Computed values

With r2SCAN+rVV10, we obtain for the (010) surface of α-CdSO4 in Pmn21 a surface formation energy of 0.60 J/m².
With r2SCAN+rVV10, we obtain for the tantalum mononitride (11-20) surface in P-62m a surface formation energy of 3.25 J/m².